Simulation summary

| Crystal | Symmetry | Case | Method | Remark | Result |
|---|---|---|---|---|---|
| wurtzite Al0.75Sc0.25N with La on 16.7% of the cation sites | - | stress-free, one quasi-random Al28Sc12La8N48 cell, uniform polarization reversal through the layered hexagonal structure | r²SCAN+rVV10 | not checked against measurements | switching barrier 182.5 meV per formula unit; energy of the reversed state relative to the start, with the dopants left in place -7.7 meV per formula unit; spontaneous polarization (half the charge switched along c) 104.2 μC/cm² |
| the reaction SiHBr* → SiH* + Br* on Si/Ti-terminated C54-TiSi2(131) (axes a < b < c) | - | - | r²SCAN+rVV10//rev-vdW-DF2 | not checked against measurements | reaction energy (each species adsorbed separately) -0.54 eV |
| amorphous-phase InGaZnO4 | - | O atom (bonded to 2 In and 2 Zn; 3.61 Å from the defect) at interstitial H (charge -1; as a hydroxyl; nearest metals In at 2.6 Å, Zn at 2.6 Å, Ga at 2.7 Å, Ga at 2.8 Å and In at 3.0 Å) | HSE06 on r²SCAN geometries | such values missed their lab check; a learned potential made the glass; metals trap two of the electrons, and in HSE06 such forms are almost never as stable as charge +1; includes a lasting rearrangement of the glass | quadrupole coupling C_Q of ¹⁷O 1.67 MHz |
| amorphous HfO2 with 6.7 OH per 100 Å² of surface | - | reaction O-H* + Hf(NMe2)4 → O-Hf(NMe2)3* + HNMe2 (Hf(NMe2)4 = tetrakis(dimethylamido)hafnium) at a full inhibitor layer of trimethoxy(propyl)silane (bound by Si(nPr)(OMe)3 + H* → SiC5H13O2* + CH4O; 2.5 per nm²), 1.19 nm² supercell, gas pressure 10 Pa | transition-state theory on r²SCAN+rVV10 | not checked against measurements; an unconfirmed saddle; one patch of a glass that a learned potential made; with estimated vibrations | log10 of the net rate per site in s⁻¹, ignoring competing reactions (150 °C) -27.0; log10 of the net rate per site in s⁻¹, ignoring competing reactions (250 °C) -22.9; log10 of the net rate per site in s⁻¹, ignoring competing reactions (350 °C) -20.1 |
| an O vacancy with added 2 H near the interface of amorphous SiO2 on amorphous InGaZnO4 (model 2) | - | 5.7 Å into the amorphous SiO2 from interface 1 | HSE06 hybrid DFT | one site in one model; shallow levels aren't counted; the passivant doesn't stay bonded at the defect; includes a wider rearrangement of the stack; its depth differs with its charge | stable charge with the Fermi level at the VBM of amorphous InGaZnO4 4 e; stable charge with the Fermi level at the CBM of amorphous InGaZnO4 0.00 e |
| Li2La2Ge3 | Cmcm | crystal structure from r2SCAN, cell edges a, c, b in order of increasing length | r²SCAN + Boltzmann transport with a constant mean free path | this method missed its lab check; a component's sign depends on the scattering that is assumed; the bands' parts of the mean Hall coefficient nearly cancel, so unequal scattering could change even its sign; so anisotropic that a polycrystal's value can lie far from the mean | ordinary weak-field Hall coefficient at 295 K (negative if electron-like) (field along a) -9.67 ×10⁻¹⁰ m³/C; ordinary weak-field Hall coefficient at 295 K (negative if electron-like) (field along b) 4.60 ×10⁻¹⁰ m³/C; ordinary weak-field Hall coefficient at 295 K (negative if electron-like) (field along c) 33.1 ×10⁻¹⁰ m³/C; ordinary weak-field Hall coefficient at 295 K (negative if electron-like) (averaged over directions) 9.36 ×10⁻¹⁰ m³/C |
| free-standing (010) slab of monoclinic (P21/c) ZrO2 with 6 cation layers | - | HF adsorbed on both faces, 2 per 27 Å² on each | r²SCAN+rVV10 | not checked against measurements | change from the bulk in the spacing between cation layers 1 and 2 (counted from the surface, mean of both faces) 0.1 %; change from the bulk in the spacing between cation layers 2 and 3 (counted from the surface, mean of both faces) 0.1 %; change from the bulk in the spacing between cation layers 3 and 4 (counted from the surface, mean of both faces) 0.0 % |
| LiRuIn2 | Fm-3m | - | RPBE | not checked against measurements | ballistic conductance per area (across the (001) plane) 0.737 ×10¹⁵ S/m²; ballistic conductance per area (across the (110) plane) 0.720 ×10¹⁵ S/m²; ballistic conductance per area (across the (111) plane) 0.710 ×10¹⁵ S/m²; ballistic conductance per area (mean over all planes) 0.724 ×10¹⁵ S/m² |